Calculated properties

An O atom (neighbours Ga at 1.80 Å (which has 4 O), Ga at 1.85 Å (3 O), Zn at 1.91 Å (4 O); 2.83 Å from the defect) at an O vacancy holding two H (charge 0; as two H on metals; the missing O was bonded to 3 Ga; nearest metals Ga at 1.8 Å, Ga at 2.1 Å, Ga at 2.2 Å, Zn at 3.4 Å and Ga at 3.5 Å) in amorphous Ga-Zn oxide (Ga:Zn = 2:1) was studied in r2SCAN meta-GGA (remark: not checked against measurements; a learned potential made the glass; with the core hole its sign may differ), where its O 1s XPS binding energy shift (initial-state approximation) referenced to the mean of all O sites in the defect-free film equals -0.59 eV and its defect-induced initial-state shift in the O 1s binding energy of the same atom equals -0.45 eV.
An ordered monolayer of the phosphonic acid C10H6F17O3P (R-PO(OH)2 → RPO3H* + ½ H2, R = 1H,1H,2H,2H-perfluorodecyl) on bare WC(0001), ending in W was studied in optB88-vdW on rev-vdW-DF2 geometries (remark: not checked against measurements; a small difference, which magnifies errors), where its incremental reaction energy per added molecule (2.28 → 2.73 nm⁻², negative if exothermic) equals -4.2 eV and its incremental reaction energy per added molecule (2.73 → 3.42 nm⁻², negative if exothermic) equals -4.6 eV.
Within DFT (PBEsol), Sn-substituted Ruddlesden-Popper Sr₅Ti₄O₁₃ (1 Sn on Ti sites per 2 f.u.) (P1 space group, no applied stress) (remark: not checked against measurements) is found to have a lowest zone-centre optical mode frequency (44-atom cell, LO–TO splitting neglected) of 25 cm^-1 and a highest optical phonon frequency at q = 0 (44-atom cell, no non-analytical correction) of 809 cm^-1.
Within transition-state theory on r2SCAN+rVV10, a single Au adatom at a square-microfacet (A-type) step on the Mg(0001) surface (remark: this method missed its lab check on barriers; the adatom is metastable, as it's lower once it enters or rearranges the surface; only a scale, as the barrier is under 3 kT) is found to have a terrace hopping rate per path at 25 °C of 1.7e+11 s⁻¹, a terrace hopping rate per path at 100 °C of 2.3e+11 s⁻¹, a terrace hopping rate per path at 250 °C of 3.4e+11 s⁻¹ and a terrace hopping rate per path at 400 °C of 4.1e+11 s⁻¹.
antipolar orthorhombic (Pbca) HfO2 with N on 1.56% of the anion sites and H on 1.56% of the anion sites (σ = 0, Hf₃₂O₆₂NH supercell) was studied in DFT-LDA (remark: not checked against measurements), where its calculated bandgap (counting any defect levels) equals 3.71 eV.
Within ωB97X-D3(BJ), the product complex for the gas-phase ligand-exchange reaction SiH₂I₂ + Al(C₂H₅)₃ → SiH₂ICH₂CH₃ + Al(C₂H₅)₂I (multiplicity = 1) is found to have a r_Al–I (bond formed during the reaction) of 2.51 Å and a Mayer bond order for the aluminum–iodine bond established in the course of the reaction of 1.01.
Within binary-encounter-Bethe (BEB) theory on G0W0 levels//ωB97X-D3(BJ), gaseous V(OiPr)2 (name: diisopropoxovanadium) (remark: not checked against measurements) is found to have a total EI cross section (8 eV) of 0.0592 Å², a total EI cross section (10 eV) of 0.389 Å², a total EI cross section (12 eV) of 1.32 Å², a total EI cross section (15 eV) of 3.75 Å², a total EI cross section (20 eV) of 9.30 Å² and a total EI cross section (30 eV) of 17.3 Å².
a freestanding anatase (I41/amd) TiO₂ (101) slab with 6 cation layers (2×1 cell, bare, 2 N on O sites and 1 O vacancy per 39 Å² cell, dopants in the second cation layer) was studied in one-shot HSE06 on r2SCAN+rVV10 orbitals and geometries (remark: not checked against measurements), where its nitrogen incorporation energy with uptake of NH₃ and release of H₂O equals 2.411 eV per N.
The Hf-Hf pair (Hf(Al)–Hf(Al)) in aluminum nitride (charge -1, spin 1/2, about Cs symmetry, nucleus: Al with 4 N at 1.80 to 1.90 Å, 3.2 Å from the atom with the most spin, mean of 2 alike) was studied in r2SCAN on HSE06 geometries (remark: the isotropic part lacks core polarization), where its a_iso(²⁷Al) equals 18.1 MHz and its axial part b of the aluminum-27 hyperfine interaction (A∥ = A_iso + 2b) equals 1.30 MHz.
Within HISS, a threefold-coordinated In atom (two P neighbors, one O neighbor, one dangling bond) near the Al₂O₃/In-terminated InP(001) interface (0.4 Å into the InP from interface 2, the lower cation-terminated (001) face of InP against Al2O3, total charge +1, reaction: In-H → bare In + H in a nearby bond) (remark: one path at one site in one model; the bonds that change differ from those named; not checked against measurements) is found to have a TS energy w.r.t. neutral passivated site + h⁺ at E_VBM(InP) of 0.40 eV.
Within DD-r2SCAN, Bi on La's site in hexagonal La2O3 (P-3m1) (net spin 0 μB at charge 0 and 1 μB at charge -1, in a metastable form at charge 0) (remark: one charge is never the lowest (negative U)) is found to have a mass-weighted displacement ΔQ between charge states 0 and -1 of 5.10 amu^½ Å and a maximum ionic displacement between the 0 and -1 charge states of 0.31 Å.
the intermediate in the aqueous cleavage of the Si-Si bond of Si(OH)3-SiH2BH3⁻ (a cluster model of boron-doped silicon) by HF2⁻ (3 further explicit waters, etchant at 1 mol/L, associative path; at this point: adduct) was studied in ωB97M-V/SMD//B3LYP-D4 (remark: continuum solvation is poor at so high a charge), where its Si-Si WBO (bond to leaving group) equals 0.89, its intrinsic atomic orbital (IAO) charge on the Si center equals 1.50 e, its IAO charge on the leaving Si equals 0.22 e and its WBI of the newly formed Si–F bond equals 0.41.